DFT results

PBEsol on r2SCAN geometries predicts that Rh on Au's site in AuAl2 [Fm-3m] (remark: not checked against measurements) has a dissolution energy of Rh with elemental bulk Rh and Au as reference states of -0.79 eV.

RPBE on r2SCAN geometries predicts that a Rh dopant on a N site in tantalum nitride (TaN) [P-6m2, hexagonal] (remark: not checked against measurements) has a defect formation energy of dissolved Rh, chemical potentials set by bulk Rh and N2 of 8.55 eV.

RPBE on rescaled r2SCAN geometries gives F trapped at a vacancy of Mo in MoC [P-6m2] (F next to 5 Mo and 4 C, host C displaced off the lattice sites, including the vacancy's formation, F taken from F2 gas, removed Mo referred to the pure element) (remark: not checked against measurements) a dissolution energy neglecting zero-point vibrations of 4.50 eV and an energy of dissolution (r2SCAN ZPVE included) of 4.53 eV.

r2SCAN gives a Pd dopant on a Si site in molybdenum silicide (Mo3Si) [Pm-3n, cubic] (chemical-potential range limited by precipitation of the pure elements or by vacancies forming spontaneously, without other compounds as competing phases) (remark: not checked against measurements) a heat of solution of bulk palladium at the Mo-rich limit of 0.22 eV and a heat of solution of bulk palladium at the Si-rich limit of 1.54 eV.

r2SCAN gives P at a vacancy trap on the Si sublattice of iridium silicide (IrSi) [Pnma, orthorhombic] (P coordinated by 6 Ir and 2 Si, vacancy formation energy included, P referenced to P2 gas and removed Si to elemental Si) (remark: not checked against measurements) a dissolution energy neglecting zero-point vibrations of -0.65 eV and a heat of solution with zero-point correction of -0.61 eV.

r2SCAN+rVV10 predicts that one H2 molecule in LaAlO3 with an amorphous structure (lowest-energy site in one cell, centered 2.44 Å from the nearest atom of the pristine glass, shortest contact H–O 2.28 Å) (remark: not checked against measurements; a learned potential made the glass; a structure isn't fully relaxed) has an incorporation energy E_inc (free-gas reference, negative means bound) of -0.02 eV and an E_sol(with ZPE) − E_sol(without ZPE) of 0.11 eV.

optB86b-vdW on r2SCAN geometries predicts that Au on Si's site in NbSi2 [P6222] (remark: not checked against measurements) has a dissolution energy of Au with elemental bulk Au and Si as reference states of 1.58 eV.

r2SCAN gives an In dopant on a Si site in ruthenium silicide (RuSi) [Pm-3m, cubic] (chemical-potential range limited by precipitation of the pure elements or by vacancies forming spontaneously, without other compounds as competing phases) (remark: not checked against measurements) a heat of solution of bulk indium at the Ru-rich limit of 1.59 eV and a heat of solution of bulk indium at the Si-rich limit of 1.86 eV.

optB86b-vdW on r2SCAN geometries gives Au on Zr's site in Zr [P63/mmc] (remark: not checked against measurements) a dissolution energy of Au, referenced to bulk Au of -0.84 eV.

DD-PBE0 on r2SCAN geometries gives a-SiO2 with one OH per six Si and one extra Rh atom (q = +3, EF = Eg/2 above the VBM, average of the lowest-energy sites of all cells) (remark: not checked against measurements; the glass is a bond-switching model) a solution energy relative to an isolated Rh atom of 3.63 eV.

PBEsol on r2SCAN geometries gives an Ni atom dissolved interstitially in amorphous As2Se3 (q = +1, EF = Eg/2 above the VBM, average of the lowest-energy sites of all cells) (remark: not checked against measurements; a learned potential made the glass; the guest binds to a flaw of the glass in some cells) a dissolution energy relative to bulk Ni of 0.05 eV and a solution energy relative to an isolated Ni atom of -5.40 eV.

RPBE on r2SCAN geometries predicts that an Ir dopant on a Ta site in tantalum silicide (TaSi2) [P6222, hexagonal] (chemical-potential range limited by precipitation of the pure elements or by vacancies forming spontaneously, without other compounds as competing phases) (remark: not checked against measurements) has a heat of solution of bulk iridium at the Ta-rich limit of 1.24 eV and a heat of solution of bulk iridium at the Si-rich limit of -0.09 eV.

r2SCAN+rVV10 on r2SCAN geometries gives an interstitial Ir atom in densified a-SiO2 (net charge 0, mean of per-cell minimum-energy sites) (remark: not checked against measurements; the glass is a bond-switching model) a dissolution energy relative to bulk Ir of 4.79 eV and a solution energy relative to an isolated Ir atom of -2.79 eV.

PBEsol on r2SCAN geometries predicts that a Cr dopant on a Si site in nickel silicide (Ni2Si) [Pnma, orthorhombic] (remark: not checked against measurements) has a dissolution energy of Cr with elemental bulk Cr and Si as reference states of 2.45 eV.

RPBE on r2SCAN geometries predicts that an Au dopant on a Zr site in zirconium silicide (ZrSi2) [Cmcm, orthorhombic] (remark: not checked against measurements) has a dissolution energy of Au with elemental bulk Au and Zr as reference states of 3.80 eV.

PBEsol on rescaled r2SCAN geometries predicts that interstitial I in IrAl [Pm-3m] (most stable site, I next to 2 Al and 4 Ir, host Al displaced off the lattice sites, I taken from HI with release of H2) (remark: not checked against measurements; the real crystal is probably full of vacancies, unlike this ideal one; the small cell strains the interstitial, raising its energy) has a dissolution energy neglecting zero-point vibrations of 13.17 eV and an energy of dissolution (r2SCAN ZPVE included) of 13.20 eV.

RPBE on r2SCAN geometries gives Be on V's site in V2N [P-31m] (rich limits set by the pure elements or spontaneous vacancies, ignoring other compounds) (remark: not checked against measurements) a heat of solution of bulk beryllium at the V-rich limit of 1.71 eV and a heat of solution of bulk beryllium at the N-rich limit of 0.44 eV.

PBEsol on r2SCAN geometries gives a Cd dopant on a Sc site in Sc-Al compound ScAl [Pm-3m, cubic] (remark: not checked against measurements) a dissolution energy of Cd with elemental bulk Cd and Sc as reference states of 1.17 eV.

PBEsol on r2SCAN geometries predicts that an extra Ga atom in amorphous TiSi (relaxed from the largest voids, mean over sites) (remark: not checked against measurements; a learned potential made the glass) has a dissolution energy relative to bulk Ga of 0.53 eV.

optB86b-vdW on r2SCAN geometries predicts that a Cd dopant on a Si site in titanium silicide (Ti5Si3) [P63/mcm, hexagonal] (remark: not checked against measurements) has a dissolution energy of Cd with elemental bulk Cd and Si as reference states of 2.88 eV.

r2SCAN predicts that a Zn dopant on a Si site in palladium silicide (Pd2Si) [P-62m, hexagonal] (most favorable crystallographically distinct site, rich conditions limited only by the pure elements or spontaneous vacancies, no other intermetallics or compounds included) (remark: not checked against measurements) has a heat of solution of bulk zinc at the Pd-rich limit of -1.63 eV and a heat of solution of bulk zinc at the Si-rich limit of 0.45 eV.

optB86b-vdW on r2SCAN geometries gives an Os dopant on a Hf site in hafnium boride (HfB2) [P6/mmm, hexagonal] (remark: not checked against measurements; may not be converged with the cell's size) a dissolution energy of Os with elemental bulk Os and Hf as reference states of 5.25 eV.

RPBE on r2SCAN geometries gives Hf on Ta's site in TaC [Fm-3m] (remark: not checked against measurements) a dissolution energy of Hf with elemental bulk Hf and Ta as reference states of -0.84 eV.

r2SCAN predicts that an Ag dopant on a Ta site in tantalum aluminum carbide (Ta2AlC) [P63/mmc, hexagonal] (remark: not checked against measurements) has a dissolution energy of Ag with elemental bulk Ag and Ta as reference states of 3.16 eV.